DFT results

Q: What does LDA give for a neutral Pb-on-Si antisite (next to 3 Ge and 1 Pb) in SnPb2Si3Ge6 [P31m, No. 157] (vs. pure elements, 36 atoms/cell) (remark: doubtful: it includes the strain energy of another functional's geometry)?
A: The formation enthalpy is 0.03 eV.

Q: What does PET-OMat-S (machine-learned potential) give for a neutral Si-on-Sn antisite in SnSi7 [Amm2, No. 38] (Sn-rich limit, 32-atom supercell)?
A: The formation enthalpy is -0.78 eV.

Q: What does optB88-vdW give for a neutral Ge-on-Si antisite in Ru4Ge3Si [R3, No. 146] (vs. pure elements, 32 atoms/cell) (remark: doubtful: it includes the strain energy of another functional's geometry)?
A: The formation enthalpy is 0.81 eV.

Task: estimate the PBE result for a neutral Te-site vacancy in a sheet of GaTe (Te-rich limit, 36-atom supercell).
Answer: formation enthalpy 2.49 eV

Task: estimate the PET-MAD-S 1.6 (machine-learned potential) result for a neutral Si-site vacancy in B2 RuSi (Si-rich limit, 32-atom supercell).
Answer: formation enthalpy 1.20 eV

Task: estimate the PBEsol result for a neutral Nb-on-Li antisite (site 2 of 2) in Li2TaNbS6 [R3] (30-atom cell, from the pure elements).
Answer: formation enthalpy 0.03 eV

Q: What does PBE give for a neutral Ge vacancy in beta-Ge3N4 [P63/m] (28-atom cell, N-rich)?
A: The formation enthalpy is 8.77 eV.

Task: estimate the AM05 result for a neutral Ti vacancy in C54 TiSi2 [Fddd] (36-atom cell, Si-rich) (remark: doubtful: it includes the strain energy of another functional's geometry).
Answer: formation enthalpy 2.16 eV